DFT results

According to DFT (LDA), MoZrN₂ (R-3m) (uniaxial [1-100] strain of +4.5%, laterally clamped) has a calculated band gap of 0.00 eV. According to hybrid DFT (HSE06), AlB₇N₈ (Fmm2) (2 GPa) has a calculated band gap of 4.92 eV. At the rev-vdW-DF2 level, ordered Hf₀.₅Ti₀.₅O₂ (C2/m) (+0.8% isotropic strain within the (001) plane) shows a calculated band gap of 2.76 eV. As measured, Hf0.5Ti0.5O2 (orthorhombic, Pbcn) has an optical gap of 3.42 eV (film, annealed, indirect allowed transition, XPS Hf:Ti 0.38:0.62, optical absorption). According to PBE0@PBE, MgZn5O6 (P31m) has a calculated band gap of 3.61 eV. According to rev-vdW-DF2, Mo₂W₂S₇Se (P3m1) (2 GPa) has a calculated band gap of 0.65 eV. At the DFT (PBEsol) level, ZrHfCa₂S₆ (R3) shows a calculated band gap of 1.56 eV. At the SCAN level, CuNiMn₂Sb₂ (R3m) shows a calculated band gap of 0.00 eV. According to hybrid DFT (HSE06), monoclinic NaOH (P21/m) (+2% biaxial strain in the (001) plane) has a calculated band gap of 4.77 eV.